{"formula": "KGdNb6Cl18", "sg": "R3", "case": "Gd-155 Moessbauer spectrometry", "xc": "r2SCAN+rVV10", "isomer shift against a source in SmPd3 (Gd) [mm/s]": 0.54, "quadrupole coupling (Gd) [mm/s]": -0.43, "field gradient Vzz (Gd) [×10²¹ V/m²]": -0.97, "field gradient's asymmetry (Gd)": 0.00}
{"formula": "K2Ni(CO3)2·4H2O", "sg": "P21/c", "xc": "r2SCAN+U+rVV10 shifted to the HSE06 gap", "refractive index at 589 nm (nearly perpendicular to the bc plane)": 1.53, "refractive index at 589 nm (along b)": 1.56, "refractive index at 589 nm (at 7° from c)": 1.60}
{"formula": "CaBi2Sb", "sg": "P4/mmm", "xc": "r2SCAN+rVV10", "interband ε2 (0.5 eV)": 75, "interband ε2 (0.75 eV)": 67, "interband ε2 (1 eV)": 44, "interband ε2 (1.25 eV)": 39, "interband ε2 (1.5 eV)": 36, "interband ε2 (2 eV)": 17}
{"formula": "NaFeBr4", "sg": "P-42c", "xc": "hybrid DFT (HSE06)", "sizes of the largest moments within atomic spheres (Fe) [μB]": 3.94, "sizes of the largest moments within atomic spheres (Br) [μB]": 0.13}